Computed values

Calculations on VPd (Pmma) with mBEEF yield an energy of formation of -0.2 eV per atom.
With MACE-MPA-0 (machine-learned potential), we obtain for Ag$_4$InGaO$_8$ (I-4) an energy of formation of -0.7 eV per atom.
Calculations on Zr$_2$Sn (P6$_3$/mmc) with MS0 yield an energy of formation of -0.6 eV per atom.
With MS1, we obtain for WAg (P4/nmm) an energy of formation of 0.5 eV per atom.
Calculations on Ga$_3$Al$_2$P$_2$Sb$_3$ (R3m) with SevenNet-0 (machine-learned potential) yield an energy of formation of -0.3 eV per atom.
Calculations on Ti3CuAl2 (P2/m) with DFT-PBEsol yield an energy of formation of -0.3 eV per atom.
With vdW-DF-cx, we obtain for MoSeTe (R3m) an energy of formation of -0.5 eV per atom.
With WC, we obtain for AgAl$_2$O$_3$Cl (Cm) (remark: doubtful: it includes the strain energy of another functional's geometry) an energy of formation of -2.1 eV per atom.
With PBEsol+D3(BJ), we obtain for Al$_4$N$_2$PAs (R3m) (remark: doubtful: it includes the strain energy of another functional's geometry) an energy of formation of -0.6 eV per atom.
Calculations on Cr$_3$Si (Fm-3m) with r²SCAN+rVV10 (remark: doubtful: it includes the strain energy of another functional's geometry) yield an energy of formation of -0.1 eV per atom. Experimentally, Cr3Si (Pm-3n) has a formation enthalpy of -30 kcal/mol, or -0.325 eV/atom (298 K).
Calculations on TiPt2 (Immm) with DFT-r2SCAN yield an energy of formation of -1.0 eV per atom.
With DFT (LDA), we obtain for CaNiSn (P4/nmm) an energy of formation of -0.6 eV per atom.
Calculations on TaMoSSe$_3$ (P3m1) with rVV10 yield an energy of formation of -0.8 eV per atom.
Calculations on YIn$_2$Cu$_3$O$_6$ (C2/m) with DFT-PBEsol yield an energy of formation of -1.6 eV per atom.
Calculations on MgGeO$_3$ (C2/m) with DFT-PBEsol yield an energy of formation of -2.2 eV per atom. Experimentally, MgGeO3 (phase not stated) has a formation enthalpy of -1208.3 kJ/mol (298 K).
With DFT-HSE06, we obtain for AgAuCdSiS$_4$ (I-4) an energy of formation of -0.5 eV per atom.
With AM05, we obtain for Y$_5$RuAl$_4$ (P4/mmm) (remark: doubtful: it includes the strain energy of another functional's geometry) an energy of formation of -0.4 eV per atom.
With rev-vdW-DF2, we obtain for ZnPd$_2$Al$_4$ (Cmmm) an energy of formation of -0.5 eV per atom.
Calculations on Au2B2STe2Se (C2) with DFT-PBEsol yield an energy of formation of 0.1 eV per atom.
With optB88-vdW, we obtain for YPd2Al (R-3m) an energy of formation of -1.0 eV per atom.
Calculations on CaLa$_2$Cu (P4/mmm) with DFT-r2SCAN yield an energy of formation of 0.0 eV per atom.
With rVV10, we obtain for stibnite Sb$_2$S$_3$ (Pnma) an energy of formation of -0.4 eV per atom. As measured, Sb2S3 (Pnma) has a formation enthalpy of -0.31 eV/atom (291 K).
Calculations on NaBeBi (P6$_3$/mmc) with DFT-r2SCAN yield an energy of formation of -0.1 eV per atom.
Calculations on HgGa$_4$Sb$_4$S (R3m) with DFT-HSE06 yield an energy of formation of -0.3 eV per atom.